First-principles data

Crystal & Symmetry & Case & Functional & Remark & Result \\
\hline
CdP2Rb4 & R-3m & point defect Ba_Rb (9-fold site), on 1 of 16 sublattice sites & HSE & - & calculated width of the largest electronic gap close to E_F 0.947 eV; calculated HOMO-LUMO energy gap ΔE_HL 0.000 eV \\
AgAuZr6 & I4/mmm & - & r²SCAN+SOC & - & DOS near E_F (about ±0.4 eV) 0.805 states/eV per atom \\
BaPbCu4O4 & I-4m2 & - & MACE-MPA-0 (machine-learned potential) & doubtful: the cell and its end members may not have kept one structure & ΔH_mix relative to BaCu2O2 (I41/amd) and PbCu2O2 (I41/amd) 4.149 meV/atom \\
Al2S2Se & I4_1md & - & PET-OMat-S (machine-learned potential) & - & compression modulus 28 GPa \\
(100)-oriented beta-NaFeO2-type MgN2Sn surface & - & 5.9 Å thick film & DFT-LDA & doubtful: it includes the strain energy of another functional's geometry & specific surface energy 1.80 J/m^2 \\
Al3B2N5 & R3m & neutral Al vacancy (site 2 of 3), 40-atom cell & r²SCAN & - & calculated width of the largest electronic gap close to E_F 1.327 eV; calculated HOMO-LUMO energy gap ΔE_HL 0.026 eV \\
SnGe5Si8 & Imm2 & P substituting for Ge (site 3 of 5), 1 in 10 & HSE & - & calculated HOMO-LUMO energy gap ΔE_HL 0.000 eV \\
Bi2SY3 & P-3m1 & point defect Fe_Bi, on 1 of 8 sublattice sites & HSE & - & DOS near E_F (about ±0.4 eV) 0.293 states/eV per atom \\
Al2SiS & I-42d & (110) surface, 11.7 Å film & SCAN+rVV10 & - & ionization energy 5.34 eV \\
Cd3SeTe3Zn & Pmm2 & - & r²SCAN & - & unit-cell parameter a 4.473 Å; unit-cell edge length b 8.954 Å; lattice parameter c 6.362 Å \\
(10-10)-oriented Ag3Ca4Rh surface & R-3m & 7.3 Å thick film & PET-OMAD-S (machine-learned potential) & - & specific surface energy 0.76 J/m^2 \\
Mn6N & C2/m & - & GGA-PBEsol & - & DOS near E_F (about ±0.4 eV) 1.142 states/eV per atom \\
TaMoTe4 & - & Bi substituting for Te (site 2 of 4) in a sheet, 1 in 24 & DFT-LDA & - & WF 4.99 eV \\
TiSn3S6Se2 & P3m1 & neutral S vacancy (site 4 of 6), 36-atom cell & DFT-LDA & doubtful: the moment doesn't fit the electron count, so bands are partly filled on this k-mesh & total spin moment m_s of the cell 1.831 Bohr magnetons; maximum local spin moment 0.650 Bohr magnetons \\
Ta4W5 & I4/mmm & - & r²SCAN & - & E_f -0.07 eV/atom \\
(0001)-oriented Al4NiRh2 surface & R-3m & 13.3 Å thick film & GGA-PBEsol & - & WF 4.31 eV \\